DFT results

ilmenite-type calcium metastannate, [1-100]–[11-20] shear strain: +2.25% by hybrid DFT (HSE06) -> computed smallest direct gap 4.991 eV, median energy of the optical transitions 10.74 eV
Sc5In4Ge (P4/mmm), +3% biaxial strain in the (110) plane, other dimensions held by DFT (PBEsol) -> density of states within about 0.2 eV of the Fermi level 1.116 states/eV per atom, energy relative to the unstrained cell 18.60 meV/atom, mean in-plane stress, positive in tension 4.566 GPa
tetragonal NdBiTe (P4/nmm) by PBEsol+U+SOC (remark: doubtful) -> density of states within about 0.2 eV of the Fermi level 0.119 states/eV per atom
CsSnI2Br perovskite (P4/mmm) by DFT (PBEsol) -> bulk modulus 19 GPa